Computed values

Calculations on MoPd (Pmma) (+1.5% biaxial strain in the (100) plane) with DFT-r2SCAN yield a theoretical band gap of 0.00 eV.
With MACE-MPA-0 (machine-learned potential), we obtain for Cu4ZrSnTe6 (Cm) a bulk elastic modulus of 42 GPa.
Calculations on Cs2CaSnO4 (No. 2) (P-1 ordering) with SevenNet-l3i5 (machine-learned potential) yield a bulk elastic modulus of 70 GPa.
Calculations on La4RuAg3 (No. 25) with HSEsol yield a volume per atom of 26.8 Å³ per atom.